Calculated properties

[AM05] LaY (R3m): density of states within about 0.2 eV of the Fermi level = 1.559 states/eV per atom
[PBEsol+U] tetragonal Sr2TiNbO6 (P4/mmm): density of states within about 0.2 eV of the Fermi level = 0.216 states/eV per atom
[WC] HfTaC2 (R-3m): density of states within about 0.2 eV of the Fermi level = 0.278 states/eV per atom, mean Fermi velocity = 7.407 10⁵ m/s
[r2SCAN] tetragonal Ni3Ag3Sn2 (P4mm), at 10 GPa: density of states within about 0.2 eV of the Fermi level = 0.412 states/eV per atom
[PBEsol] trigonal Mn2PCl (P3m1), ferromagnetic (11-20) sheets with alternating magnetization: density of states within about 0.2 eV of the Fermi level = 0.609 states/eV per atom, largest spin moment on one atom = 3.391 μB, energy relative to the ferromagnetic start = -107.3 meV per Mn atom
[rev-vdW-DF2] orthorhombic RuIn2 (Fddd): density of states within about 0.2 eV of the Fermi level = 0.134 states/eV per atom
[rev-vdW-DF2] trigonal HfZrSe3Te (P3m1), (0001) biaxial strain, ε = -1.5%: density of states within about 0.2 eV of the Fermi level = 0.216 states/eV per atom
[WC+SOC] tetragonal CuNiSn (I4/mmm), keeping the CuAuSn lattice: density of states within about 0.2 eV of the Fermi level = 0.743 states/eV per atom